r2SCAN+rVV10 with independent particles and HSE06's gap, at long wavelengths predicts that chalcostibite copper antimony disulfide has a long-wave birefringence by independent particles of 0.137 and a long-wave refractive index by independent particles of 3.35.
r2SCAN with independent particles and HSE06's gap, at long wavelengths predicts that RbPbIO6 (#182) has a long-wave birefringence by independent particles of 0.104 and a long-wave refractive index by independent particles of 1.79.
an independent-particle absorption spectrum (r2SCAN, shifted to HSE06's gap) gives RbMn6O12 (#2) a long-wave birefringence by independent particles of 0.357, a spread of the onset of absorption between polarisations of 0.01 eV, a long-wave refractive index by independent particles of 2.65, an electronic permittivity by independent particles of 7.02, a limiting solar efficiency of a film 100 nm thick of 23.7 % and a theoretical height of the onset of absorption above the band gap of 0.15 eV.
r2SCAN+U with independent particles and r2SCAN+U's gap, at long wavelengths predicts that CuMg2V2O8 (#14) has a long-wave birefringence by independent particles of 0.137 and a long-wave refractive index by independent particles of 2.20.
r2SCAN with independent particles and HSE06's gap, at long wavelengths predicts that brookite TiO2 (Pbca) has a long-wave birefringence by independent particles of 0.079 and a long-wave refractive index by independent particles of 2.36. In experiments on it, the size of the birefringence is 0.12 (brookite) and the refractive index is 2.64 (brookite, at 589 nm, single value listed).
r2SCAN with independent particles and HSE06's gap, at long wavelengths predicts that MoTeSe (#164) has a long-wave birefringence by independent particles of 0.751 and a long-wave refractive index by independent particles of 3.81.
r2SCAN with independent particles and HSE06's gap, at long wavelengths gives InGeTe3 (#162) a long-wave birefringence by independent particles of 0.237 and a long-wave refractive index by independent particles of 3.57.
r2SCAN with independent particles and HSE06's gap, at long wavelengths predicts that Sb5O7I (#34) has a long-wave birefringence by independent particles of 0.039 and a long-wave refractive index by independent particles of 2.12. In experiments on Sb5O7I (2MA (beta), Pc), the size of the birefringence is 0.035 (at 632.8 nm, 298 K, in the a-c plane). In experiments on Sb5O7I (2MC (alpha), P21/c), the refractive index is 2.25 (n1, first main vibration direction in the a-c plane).